First-principles data

At the evGW0@r²SCAN level, Y3AsS3 [Cm] (on the lattice of In3AsS3) shows a computed band gap of 2.68 eV. At the DD-PBE0 level, CsRbH2Cl4 [I422] (at 0.5 GPa) shows a computed band gap of 8.60 eV. At the r²SCAN level, As2Bi3SbY6 [C2/m] (-1.5% axial strain in the [100] direction) shows a computed band gap of 0.00 eV. According to PBE0, HfSi2O6 [C2] (on the lattice of TiSi2O6) has a computed band gap of 7.87 eV. At the GLLB-SC level, MgSe2Te4Zn5 [P3m1] (+2.4% biaxial strain parallel to (0001)) shows a computed band gap of 1.49 eV. At the HSE level, RbCaCl3 (rubidium calcium chloride) [P4/mbm] (in the unit cell of RbSrCl3) shows a computed band gap of 6.13 eV. According to DD-RSH-CAM, C6H2B2Cl2O4 [P-1] has a computed band gap of 6.48 eV. At the TM level, intermetallic Ru4NiAl5 [C2/m] (+3% axial strain in the [010] direction) shows a computed band gap of 0.00 eV.